Calculated properties

Within PET-OMat-S (machine-learned potential), SmCoSn (space group No. 129) (remark: without LO-TO splitting) is found to have a highest phonon wavenumber at q = 0 (without LO–TO splitting) of 192 1/cm.

Cd6InSb (space group I4/mmm) was studied in SevenNet-0 (machine-learned potential) (remark: without LO-TO splitting), where its highest phonon wavenumber at q = 0 (without LO–TO splitting) equals 119 1/cm.